{"formula": "InAl₂As₃", "sg": "#36", "xc": "HSE12s", "theoretical lowest direct bandgap [eV]": 2.081}
{"formula": "(100) indium arsenate surface", "sg": "#141", "case": "10.3 Å thick film", "xc": "HSEsol", "theoretical lowest direct bandgap [eV]": 3.602}
{"formula": "Na₂PtTe₂", "sg": "#36", "xc": "r²SCAN+SOC", "theoretical lowest direct bandgap [eV]": 1.333}
{"formula": "(010) Cs₂SnZn₂Te₄ surface", "sg": "#12", "case": "4.5 Å thick film", "xc": "DFT-HSE06", "theoretical lowest direct bandgap [eV]": 2.060}
{"formula": "(11-20) La₂LuScO₆ surface", "sg": "#187", "case": "5.6 Å thick film", "xc": "DFT-HSE06", "theoretical lowest direct bandgap [eV]": 3.936}
{"formula": "Rb3AuSn4", "sg": "Pmmn", "case": "(100) surface, 14.1 Å film", "xc": "HISS", "theoretical lowest direct bandgap [eV]": 0.953}
{"formula": "(010) InGa₃PAs₃ surface", "sg": "#1", "case": "6.0 Å thick film", "xc": "HSEsol", "theoretical lowest direct bandgap [eV]": 1.184}
{"formula": "thallium oxychloride", "sg": "#59", "xc": "r²SCAN+rVV10", "theoretical lowest direct bandgap [eV]": 1.412}